Calculated properties

- amorphous InGaZnO4 with a low mass density of 5.24 g cm⁻³, In atom (bonded to 5 O; 3.29 Å from the defect) at an O vacancy (charge +2; the missing O was bonded to 1 In, 1 Ga and 1 Zn; nearest metals In at 2.2 Å, Zn at 2.7 Å, Ga at 2.8 Å, Zn at 3.0 Å and Zn at 3.2 Å): r2SCAN meta-GGA (remark: such values missed their lab check, which had only other elements; a learned potential made the glass) nuclear quadrupole interaction constant C_Q(¹¹⁵In) -189 MHz, η (EFG) 0.28
- reaction [Ag(H2O)4]⁺ + C2H7NO ⇌ [Ag(C2H7NO)(H2O)]⁺ + 3 H2O in water, ligand, in any protonation state: ethanolamine: ωB97M-V/SMD//B3LYP-D4 with 12 explicit outer waters (remark: this method missed its lab check; the method's mean absolute error on like measurements is 1.8 log units) binding constant expressed as log10 K at 25 °C 2.7, ΔG°_rxn(25 °C) -15.4 kJ mol⁻¹
- reaction SbHCl2(g) → SbHCl(g) + Cl(g): PBE0-D3(BJ)//ωB97X-D3(BJ) (remark: not checked against measurements) bond dissociation energy at 0 K 3.29 eV
- amorphous InGaZnO_x (In/Ga/Zn molar ratio 3/1/2), O atom (bonded to 2 In and 1 Ga at 1.82 to 2.18 Å), defect-free, quenched sample 5: r2SCAN meta-GGA (remark: such values missed their lab check; a learned potential made the glass) ¹⁷O quadrupole coupling C_Q (eQV_zz/h) 5.19 MHz, η (EFG) 0.56
- borophosphosilicate glass (BPSG) with 3 B and 2 P atoms per 14 Si atoms (Si28B6P4O75 cell), one Cl2 molecule, at one cell's lowest site, centred 2.87 Å from the nearest atom of the undisturbed glass, closest contact Cl to O 2.40 Å: r2SCAN+rVV10 (remark: not checked against measurements; the glass is a bond-switching model) solution energy (relative to the free gas, negative if bound) -0.36 eV, zero-point energy (ZPE) contribution to the energy of solution 0.04 eV
- layered hexagonal GaN doped with 20.8 cat% B, held flat, stress-free, one quasi-random Ga38B10N48 cell: r2SCAN meta-GGA (remark: not checked against measurements) unit-cell dimension a 3.069 Å, cell parameter c 5.498 Å
- decomposition of surface-bound CHCHCCH to surface-bound CHCCHC and hydrogen adatom on Ir(211): rev-vdW-DF2 (remark: this method missed its lab check) activation energy (Ea) relative to the adsorbed reactant state 0.71 eV
- amorphous HfO2 with 6.7 OH/nm², Mo(CO)6 adsorbed, 1.19 nm² cell: rev-vdW-DF2//r2SCAN+rVV10 (remark: not checked against measurements; one patch of a glass that a learned potential made) adsorption energy for molecular (undissociated) adsorption, negative if favourable -0.56 eV
- wurtzite AlN (P63mc), Si_i center, charge +4: r2SCAN + T-matrix (remark: not checked against measurements; the defect's scattering is probably a little low; a weak resonance can come from the cell's size; rough, as an atom is too loosely held to be harmonic) frequency of resonant phonon scattering 1.9 THz
- missing oxygen atom in amorphous In-Ga oxide with an In-to-Ga atomic ratio of 2:1, 180-atom sample no. 4, Fermi level at the conduction band minimum, against ½O2: DD-PBE0 (remark: a learned potential made the glass; not checked against measurements) ΔEf of the most stable configuration among the sites, q = +2 2.20 eV, ΔEf of the most stable configuration among the sites, q = 0 2.79 eV
- pseudomorphic Al/Ta(100): r2SCAN+rVV10 in-plane biaxial strain relative to the film's own bulk fcc (100) (positive = tensile) 16.8 %, biaxial strain ε vs. bcc (100) at equal volume per atom (tensile > 0) 4.0 %
- bare TiN(100) versus amorphous SiO2 with 4.1 OH per nm², initial uptake of bis(cyclopentadienyl)ruthenium after the inhibitor bis(dimethylamino)dimethylsilane (100 Pa; a layer with a one-molecule gap in each cell wherever it stays), precursor at 10 Pa: transition-state theory on r2SCAN+rVV10 (no better than guessing on published processes) (remark: this method missed its lab check on sticking probabilities; first steps on ideal surfaces, not a film's selectivity; one patch of a glass that a learned potential made; the slab has a lower form; this approach missed its lab check on selectivity; uptake on SiO2 may be too high; uptake on TiN(100) is rough) lg of the uptake rate on TiN(100) relative to that on SiO2, at 150 °C 20.3, lg of the uptake rate on TiN(100) relative to that on SiO2, at 250 °C 16.6
- clean GaAs(110) surface with an adsorbed Co_2 cluster, lowest form found, including any reaction with the surface: r2SCAN+rVV10 (remark: this method missed its lab check; an atom lies within the surface; it reacts with the surface, and a lower structure may well be missing; the reference is hcp Co, though this method puts fcc lower) E_f/atom, referenced to the bulk metal 1.43 eV
- wurtzite GaN (P63mc), In on Ga's site next to interstitial H, charge +1, Cs symmetry, atom: the defect's H, with 1 N as neighbours: r2SCAN meta-GGA H...N separation to the closest acceptor toward which the N-H bond is directed 2.23 Å, donor–acceptor distance d(N···N) for the closest acceptor faced by N–H 2.96 Å, N-H···N angle to the nearest acceptor that the N-H bond points toward 126 deg
- HF/hydroxylated m-ZrO2(-111), θ(HF) = 0.8 nm⁻², bridging OH before adsorption 4.5 nm⁻², 1.33 nm² cell: r2SCAN+rVV10 (remark: a rebuilt layer, which a real surface needn't reach; from a provisional projection) bond-averaged F-Zr ICOHP for added F atoms with Zr coordination number 1 -4.97 eV, mean fluorine–zirconium bond order (ICOBI) for added fluorine bound to 1 Zr 0.58
- amorphous oxide of Ga and Zn in the atomic ratio 1:1, O atom (bonded to 1 Ga and 3 Zn; 3.68 Å from the defect) at an O vacancy (charge +2; the missing O was bonded to 1 Ga and 3 Zn; nearest metals Ga at 2.1 Å, Zn at 2.2 Å, Zn at 2.2 Å, Zn at 2.2 Å and Ga at 3.0 Å): HSE06 on r2SCAN geometries (remark: such values missed their lab check; a learned potential made the glass; includes a lasting rearrangement of the glass) ¹⁷O quadrupole coupling C_Q (eQV_zz/h) 1.77 MHz
- amorphous In-Zn oxide (In:Zn = 1:3), O atom (bonded to 3 Zn; to 4 Zn without the defect; 3.09 Å from the defect) at an O vacancy (charge +2; the missing O was bonded to 4 Zn; nearest metals Zn at 2.4 Å, Zn at 2.5 Å, Zn at 2.6 Å, Zn at 2.6 Å and Zn at 3.3 Å): r2SCAN meta-GGA (remark: such values missed their lab check; a learned potential made the glass; includes a lasting rearrangement of the glass) ¹⁷O quadrupole coupling C_Q (eQV_zz/h) 1.81 MHz, η (EFG) 0.87
- β-Si3N4(0001) surface terminated with 6.0 OH nm⁻² and 6.0 NH nm⁻², reaction O-H* + RuO4 → O-RuO3(OH)*, 1.50 nm² cell, gas at 10 Pa: transition-state theory on rev-vdW-DF2//r2SCAN+rVV10 (remark: this method missed its lab check on sticking probabilities; the slab has a lower form) Arrhenius activation energy referenced to the adsorbed state at 250 °C 1.09 eV, log10 of the rate constant from the adsorbed state in s⁻¹ at 250 °C 1.8, base-10 logarithm of the reverse rate coefficient in s⁻¹ at 250 °C 11.9, log10 of the site-normalised forward rate (s⁻¹) at 250 °C, reverse step neglected -7.2
- the 180° domain wall on (100) in tetragonal PbTi0.917Zr0.083O3, one random arrangement of 180 sites: LDA on r2SCAN+rVV10 geometries (remark: not checked against measurements; the walls aren't all flat) domain wall energy per unit area 198 mJ/m²
- reaction Co(acac)* → Co* + acac* on Al/Co-terminated CoAl(110), acac: acetylacetonate: harmonic transition-state theory on RPBE//rev-vdW-DF2 (remark: may include the slab's own magnetism; the program warned about an electronic state; DFT didn't follow the whole path) base-10 logarithm of the per-site reverse rate constant in s⁻¹ at 300 °C and unit coverages 9.5
- an adlayer of atomic W on Si-terminated tetragonal WSi2(112), 1.24 nm² cell: optB88-vdW//rev-vdW-DF2 (remark: not checked against measurements; lies above a mixture of thinner and denser layers in rev-vdW-DF2) mean formation energy per adsorbate under W-rich conditions (μ_W of the bulk solid) at 4.8 nm⁻² 1.15 eV
- Ni2Si (Pnma), F_Si center: RPBE (remark: not checked against measurements) formation energy relative to the most stable F site in the extreme Ni-rich limit, where a native defect has zero formation energy 0.00 eV, formation energy relative to the most stable F site in the extreme Si-rich limit, where a native defect has zero formation energy 2.37 eV, formation energy relative to the most stable F site, at the midpoint of the chemical potential range 0.84 eV
- aqueous conversion of [Fe(C6H4O2)(OH)(H2O)3] (distorted octahedral, sextet, ligand bound by 2 phenolic O) to [Fe(C6H4O2)(OH)(H2O)2] (trigonal bipyramidal, sextet, ligand bound by 2 phenolic O), balanced by liquid water; ligand, in any protonation state: catecholate: LC-ωPBE-D3(BJ)/SMD//B3LYP-D4 with no outer waters (remark: not checked against measurements) ΔG°(25 °C) -6.1 kJ mol⁻¹
- amorphous SiO2 with a surface F density of 4.1 nm⁻², reaction RuO4 → RuO4 (which only trades O with the surface, and is left with no bond to it), 1.45 nm² cell: ωB97M-V//r2SCAN+rVV10 (remark: r2SCAN+rVV10 missed its lab check on barriers; its electronic state is in doubt; one patch of a glass that a learned potential made; the slab has a lower form) activation barrier from the adsorbed state 2.47 eV, ETS relative to the separated reactants 1.97 eV
- one H trapped in an O vacancy in amorphous In2O3, charge 0, with H bonded to In at 1.80 Å, and 2.85 Å from the nearest O: r2SCAN meta-GGA (remark: a learned potential made the glass) Bader net charge on hydrogen -0.42 e
- gas-phase electron-impact dissociative ionization e + CHF2O → HCOF⁺ + F + 2e, parent molecule: difluoromethoxy radical: B2GP-PLYP-D3(BJ)//ωB97X-D3(BJ) (remark: not checked against measurements) thermochemical onset at 0 K 13.30 eV
- reaction MoO2(g) → MoO(g) + O(g): r2SCAN-D4//ωB97X-D3(BJ) (remark: not checked against measurements) bond dissociation energy at 0 K 6.55 eV
- tetragonal (P42/nmc) HfO2 with Ba on 9.38% of the cation sites and compensating vacancies on 4.69% of the O sites, stress-free, one quasi-random Hf29Ba3O61 cell: HSE06 hybrid DFT (remark: not checked against measurements; the tetragonal cell is distorted, and is tetragonal only on average) smallest pseudocubic lattice constant 5.151 Å, intermediate pseudocubic lattice parameter 5.166 Å, largest of the three pseudocubic cell lengths 5.197 Å
- NbRh (Pmma), r2SCAN structure, axes b < c < a: GGA-PBEsol G/A (ballistic) across (111) 1.04 ×10¹⁵ S/m²
- one fluorine atom incorporated substitutionally on the tantalum sublattice 3.7 Å beneath the epsilon-TaN(10-11) surface terminated by nitrogen, F relaxes off the site: rev-vdW-DF2 (remark: this method missed its lab check on pure metals; metastable, as a structure with a displaced host atom lies lower) F-for-Ta substitutional energy with μ(F) = E(HF, gas) − ½E(H2, gas) and μ(Ta) = E(solid Ta) per atom 3.78 eV
- α-Al2O3, S_O center, neutral, 1e20 defects/cm³: r2SCAN + T-matrix and Boltzmann transport (remark: this method missed its lab check) defect contribution to the mean phonon scattering rate at 2 THz 0.30 ns⁻¹, defect contribution to the mean phonon scattering rate at 3 THz 1.8 ns⁻¹, defect contribution to the mean phonon scattering rate at 4 THz 6.9 ns⁻¹, defect contribution to the mean phonon scattering rate at 6 THz 120 ns⁻¹, defect contribution to the mean phonon scattering rate at 8 THz 150 ns⁻¹, defect contribution to the mean phonon scattering rate at 12 THz 160 ns⁻¹
- Ni5Al3 (Cmmm), substitutional O (O_Al) in the off-centre configuration, the 4j Al site, with the a axis shorter than b: RPBE + defect scattering theory (remark: not checked against measurements) direction-averaged residual resistivity per atomic percent in the dilute limit 28.8 μΩ cm per at.%